Computed values

Q: What does DFT (r2SCAN) give for Ga-site B at an a+c mixed threading dislocation (TMD) in GaN in P6_3mc (b = (1/3)⟨11-23⟩, u = [0001], gliding on (1-100), lowest-energy core of those found, linear defect density 1/(10.4 Å))?
A: The distance between B and its closest neighboring atom at the core, charge 0 is 1.44 Å, the Löwdin charge on B at the dislocation core in charge state 0 is 0.39 e, the lowest-energy site to core center distance (q = 0) is 4.9 Å and the excess Voronoi cell volume in the defect-free core at its preferred segregation site (charge state 0) is 8.5 %.

Q: What does DFT (r2SCAN) give for B interstitial at the 90° Shockley partial dislocation in Si in Fd-3m (Burgers vector 1/6⟨112⟩, line along ⟨110⟩, glide plane (111), core structure: glide set, with the double-period reconstruction, one defect per 15.4 Å of line)?
A: The distance between B and its closest neighboring atom at the core, charge 0 is 1.96 Å, the Löwdin charge on B at the dislocation core in charge state 0 is -0.50 e, the lowest-energy site to core center distance (q = 0) is 1.0 Å and the excess Voronoi cell volume in the defect-free core at its preferred segregation site (charge state 0) is 1.8 %.

Q: What does DFT (r2SCAN) give for Si-site B impurity at the basal 30° Shockley partial dislocation with C core in SiC in P6_3mc (4H polytype, Burgers vector 1/3⟨1-100⟩, line along ⟨11-20⟩, glide plane (0001), core structure: glide set, with its core atoms paired along the line, one defect per 12.3 Å of line)?
A: The distance between B and its closest neighboring atom at the core, charge -1 is 1.67 Å, the Löwdin charge on B at the dislocation core in charge state -1 is 0.10 e, the lowest-energy site to core center distance (q = -1) is 2.3 Å and the excess Voronoi cell volume in the defect-free core at its preferred segregation site (charge state -1) is -1.3 %.